According to r²SCAN, Y2Ti2Ge2C (I4/mmm) has a V/N of 19 Å3/atom.
At the r²SCAN level, orthorhombic Pd5Au6 (Cmmm) shows a V/N of 17 Å3/atom.
At the r²SCAN level, tetragonal NiAuIn4 (P4/mmm) shows a V/N of 21 Å3/atom.
At the r²SCAN level, orthorhombic MnIr4Ga3 (Pmmm) shows a V/N of 14 Å3/atom.
According to r²SCAN, monoclinic RhPtZn (Pm) has a V/N of 14 Å3/atom.
According to r²SCAN, monoclinic Rh3IrSn4 (Pm) has a V/N of 19 Å3/atom.
At the r²SCAN level, tetragonal SrIrGa6 (P4/mmm) shows a V/N of 19 Å3/atom.
At the r2SCAN+rVV10 level, monoclinic Rb2ZnBiH (P21/m) shows a V/N of 33 Å3/atom.
According to r²SCAN, Mg2FeRhAs2 (Ibam) has a V/N of 17 Å3/atom.
According to r²SCAN, monoclinic Na2U2VS6 (C2/m) has a V/N of 24 Å3/atom.
At the r²SCAN level, tetragonal La2MnPt3Ga4 (P-4m2) shows a V/N of 20 Å3/atom.
According to r²SCAN, tetragonal Ti8FeCu3 (P4/mmm) has a V/N of 15 Å3/atom.